{"formula": "FePt2Au", "case": "(11-20) film, about 8 Å thick, with Ag for the outermost Au", "xc": "GGA-PBEsol", "WF [eV]": 4.81}
{"formula": "orthorhombic mercury zinc sulfide (Hg2ZnS3)", "sg": "Cmc21", "case": "(010) surface, d_slab = 3.5 Å", "xc": "optB88-vdW", "conduction band minimum below the vacuum level [eV]": 4.41}
{"formula": "monoclinic Ag3Al intermetallic", "sg": "C2/c", "case": "Pd_Ag (next to 8 Ag and 4 Al), site fraction 1/24", "xc": "r2SCAN+SOC", "remark": "doubtful: it includes the strain energy of another functional's geometry", "energy of substitution [eV]": -0.96}
{"formula": "TaFe4Au", "sg": "F-43m", "case": "neutral Au vacancy, 24-atom cell, from the pure elements", "xc": "optPBE-vdW", "remark": "doubtful: it includes the strain energy of another functional's geometry", "ΔEf [eV]": 2.74}
{"formula": "trigonal Y3AuZn2 intermetallic", "sg": "P-3m1", "case": "(11-20) surface, d_slab = 12.5 Å", "xc": "HSE12", "density of states within about 0.2 eV of the Fermi energy [states/eV per atom]": 0.540}
{"formula": "orthorhombic C1 Hf6 N7 Zr2", "sg": "Pmmm", "case": "v_Hf^{0} (site 1 of 4), 32 atoms per supercell, pure elements as reference", "xc": "r2SCAN meta-GGA", "remark": "doubtful", "ΔEf [eV]": 2.14}
{"formula": "orthorhombic rubidium lithium vanadium sulfide (Rb2LiVS4)", "sg": "Fddd", "case": "(010) surface, d_slab = 13.0 Å", "xc": "r2SCAN meta-GGA", "calculated lowest direct bandgap [eV]": 1.409}
{"formula": "Ag3Zn3Ga2", "sg": "C2/m", "case": "(010) surface, 5.1 Å film", "xc": "PET-OMAD-S (machine-learned potential)", "γ_surf [J m-2]": 0.98}
{"formula": "tetragonal scandium indium nitride (Sc5In3N8)", "sg": "P4mm", "case": "Pb_In (site 2 of 3), 16.7% Pb substitution", "xc": "DFT-LDA", "remark": "doubtful", "net spin magnetization integrated over the cell [Bohr magnetons]": 0.000, "largest on-site spin moment [Bohr magnetons]": 0.000}
{"formula": "Ca6Si2NF", "sg": "Fm-3m", "xc": "PET-MAD-S 1.6 (machine-learned potential)", "ΔEf [eV/atom]": -1.24}
{"formula": "tetragonal LuFe4Al8 intermetallic", "sg": "I4/mmm", "case": "v_Al^{0} (12-fold site), cell size N_atoms = 26", "xc": "PBEsol+DMFT", "largest persistent d-electron local moment in the paramagnet [Bohr magnetons]": 1.012, "largest instantaneous d-electron local moment [Bohr magnetons]": 1.944}
{"formula": "MoAl2", "sg": "Cmcm", "xc": "r2SCAN+D3(BJ)", "average volume per atom [Å³ per atom]": 14.8}
{"formula": "cubic Li2CdTl intermetallic", "sg": "F-43m", "case": "(110) surface, d_slab = 7.1 Å", "xc": "r2SCAN+D4", "density of states within about 0.2 eV of the Fermi energy [states/eV per atom]": 0.369}
{"formula": "trigonal K6 O2 Se1", "sg": "P-31m", "case": "(11-20) surface, d_slab = 6.9 Å", "xc": "DFT-LDA", "ionisation energy [eV]": 1.87}
{"formula": "orthorhombic Sc3Rh intermetallic", "sg": "Pnma", "case": "(010) surface, d_slab = 12.6 Å", "xc": "vdW-DF2", "remark": "doubtful: it includes the strain energy of another functional's geometry", "γ_surf [J m-2]": 1.26}
{"formula": "Mg2AgAlTe4", "sg": "I-42m", "case": "Ti substituting for Al, 1 in 5", "xc": "DD-PBE0", "calculated energy of the lowest unoccupied state relative to the highest occupied state [eV]": 2.052, "net spin magnetization integrated over the cell [Bohr magnetons]": 1, "largest on-site spin moment [Bohr magnetons]": 0.924}
{"formula": "orthorhombic PdAu14In intermetallic", "sg": "Amm2", "case": "v_Au^{0} (site 4 of 7), 32 atoms per supercell, pure elements as reference", "xc": "MACE-MPA-0 (machine-learned potential)", "ΔEf [eV]": 0.31}
{"formula": "GaAl2N2P", "sg": "Cm", "xc": "PET-OMAD-S (machine-learned potential)", "compression modulus [GPa]": 131}
{"formula": "trigonal Hf3RhCu2Al3 intermetallic", "sg": "P31m", "case": "Fe_Rh, site fraction 1/6", "xc": "r2SCAN meta-GGA", "density of states within about 0.4 eV of the Fermi energy [states/eV per atom]": 0.599}
{"formula": "cubic platinum bismuth selenide (PtBiSe)", "sg": "P213", "case": "(001) surface, d_slab = 6.4 Å", "xc": "r2SCAN meta-GGA", "⟨dNN⟩ [angstrom]": 2.561, "height difference between the highest and lowest nuclei in the film [angstrom]": 5.452, "shortest interatomic distance [angstrom]": 2.438}
{"formula": "Sc2HfGa", "sg": "P4/mmm", "case": "(110) surface, 4.5 Å film", "xc": "PET-MAD-S 1.6 (machine-learned potential)", "γ_surf [J m-2]": 1.24}
{"formula": "rhombohedral titanium zirconium carbide (Ti4Zr2C5)", "sg": "R-3m", "case": "Ti_i^{0}, cell size N_atoms = 33", "xc": "DFT-LDA", "density of states within about 0.4 eV of the Fermi energy [states/eV per atom]": 0.533}
{"formula": "trigonal Ni3Cu3Al2 intermetallic", "sg": "P3m1", "xc": "PET-OMat-S (machine-learned potential)", "stiffness matrix element C44 [GPa]": 57.45, "VRH Poisson's ratio": 0.323}
{"formula": "trigonal As1 Ga1 Si1 Te1", "sg": "P3m1", "xc": "vdW-DF-C09", "remark": "doubtful: it includes the strain energy of another functional's geometry", "ΔEf [eV/atom]": -0.10}
{"formula": "monoclinic yttrium zirconium antimonide (Y5ZrSb6)", "sg": "C2/m", "case": "(010) surface, d_slab = 12.8 Å", "xc": "HSEsol", "remark": "doubtful: it includes the strain energy of another functional's geometry", "γ_surf [J m-2]": 1.17}
{"formula": "tetragonal cadmium zinc oxide (CdZn4O5)", "sg": "I-4m2", "case": "Cu_Zn (site 1 of 2), site fraction 1/20", "xc": "GGA-PBEsol", "energy of substitution [eV]": 2.58}
{"formula": "tetragonal ZrVRh6 intermetallic", "sg": "P4/mmm", "case": "Va_Zr^{0}, 32 atoms per supercell, pure elements as reference", "xc": "r2SCAN meta-GGA", "ΔEf [eV]": 5.36}
{"formula": "Ag2InBS4", "sg": "I-4", "xc": "SevenNet-l3i5 (machine-learned potential)", "average volume per atom [Å³ per atom]": 20.8}
{"formula": "LiNbOsSn", "sg": "F-43m", "case": "(110) surface, 11.1 Å film", "xc": "HISS", "WF [eV]": 3.87}
{"formula": "tetragonal ScNi2Ag intermetallic", "sg": "P4/mmm", "case": "Ti_Sc, site fraction 1/8", "xc": "r2SCAN+SOC", "density of states within about 0.4 eV of the Fermi energy [states/eV per atom]": 0.579}
{"formula": "cubic V2MoFe intermetallic", "sg": "Fm-3m", "case": "(110) surface, d_slab = 4.1 Å", "xc": "HSE06 hybrid DFT", "WF [eV]": 4.51}
{"formula": "rhombohedral Ir4Rh intermetallic", "sg": "R-3m", "case": "Rh_Ir^{0} (next to 9 Ir and 3 Rh), supercell of 35 atoms, under rhodium-rich conditions", "xc": "GGA-PBEsol", "ΔEf [eV]": -0.06}